First-principles data

- La₂Pd₃Cd(013) slab (Pnma): r2SCAN specific surface energy 1.1 J/m^2
- CsTe2O6 (R-3m), (10-11) surface: r2SCAN (remark: may be polar) specific surface energy 1.0 J/m^2
- FeSn₁₆(BF₄)₇F₂₈(20-1) slab (Cm): r2SCAN+rVV10 specific surface energy 0.2 J/m^2
- HgCdO₂(100) slab (C2/m): r2SCAN specific surface energy 0.5 J/m^2
- LiScSb(001) slab (P4/nmm): r2SCAN+rVV10 specific surface energy 0.9 J/m^2
- YCu₆O₈(110) slab (Fm-3m): r2SCAN specific surface energy 0.9 J/m^2
- SrAg2Au (I4/mmm), (103) surface: r2SCAN (remark: perhaps lowered by a distortion) specific surface energy 0.3 J/m^2
- Ti3O (P312), (11-23) surface: r2SCAN specific surface energy 1.9 J/m^2
- LaScAl4 (R-3m), (10-11) surface: r2SCAN+rVV10 specific surface energy 1.4 J/m^2
- UCo₃Si₂(001) slab (C2/m): PBEsol specific surface energy 2.4 J/m^2
- Mn₂VAl(210) slab (Fm-3m): r2SCAN specific surface energy 2.1 J/m^2
- GaZr6N3 (P21/m), (30-1) surface: LDA specific surface energy 1.9 J/m^2